Simulation summary

r²SCAN+rVV10 gives an N atom (in C8H25N4Sn; bonded to 2 C and Sn; accepting an H bond from O) of reacted Sn(NMe2)4 (turned into C8H25N4Sn (with H from the slab, on O)) on amorphous SiO2 with 4.1 OH per nm² (coverage 0.69 per nm²) (remark: one small patch, and a learned potential made the glass; the surface is metastable, as it has a lower form; other products may be lower) a d_N-C of 1.47 Å, a d_N-Sn of 2.09 Å, a d(H···A) of the H-bond accepted from O of 1.47 Å and a height relative to the topmost heavy atom of the surface before adsorption of 0.5 Å.